Simulation summary

* HfO2 (space group Pca21), C on O's site next to a vacancy of O, charge +1, spin 1/2, on the O site with 4 Hf at a mean 2.18 Å and the O site with 4 Hf at a mean 2.18 Å, about C1 symmetry, nucleus: O with 3 Hf at 2.03 to 2.13 Å, 2.78 Å from the atom with the most spin: DD-PBE0 on HSE06 geometries (remark: this charge is never the stable one; the electron may be partly the host's own) isotropic ¹⁷O HFCC -12.4 MHz, ¹⁷O dipolar hyperfine coupling T (A∥ = a<sub>iso</sub> + 2T) -6.64 MHz, e²qQ/h for ¹⁷O 1.56 MHz, N↑ − N↓ in the atom's Voronoi cell 0.044 electrons
* bond-switch-generated a-SiO<sub>2</sub> of normal density, reaction Si-O + H2 → Si-H + H-O of one molecule with one Si-O bond, one site picked for a low TS, d(Si–O) = 1.64 Å, CN(attacked Si) = 4 O, CN(leaving O) = 2 Si, θ(Si–O–Si) = 129°, pre-reactive complex: r2SCAN+rVV10 (remark: the glass is a bond-switching model) attacked-Si Bader charge 3.26 e, net atomic charge of the leaving O from Bader analysis -1.63 e, Bader effective charge of the attacking H atom from the molecule 0.00 e, net Bader charge on the transferring H 0.00 e